{"formula": "C1 F7 Y1", "sg": "P21, No. 4", "xc": "r2SCAN+rVV10", "calculated bandgap [eV]": 8.1}
{"formula": "Nb1 Ni1 O5 Y1", "sg": "Pc, No. 7", "xc": "r2SCAN+U", "ΔE_f [eV/atom]": -2.9}
{"formula": "Ag5 As4 Cs5 Zn1", "sg": "P2/m, No. 10", "xc": "DFT-r2SCAN", "mean atomic volume [Å³/atom]": 36}
{"formula": "As4 Br9 In3", "sg": "R3m, No. 160", "case": "start: HSE06", "xc": "G0W0 from HSE06", "smallest direct quasiparticle gap from G0W0 on top of HSE06 [eV]": 2.56, "E_g^dir − E_g (HSE06+G0W0) [eV]": 0.00}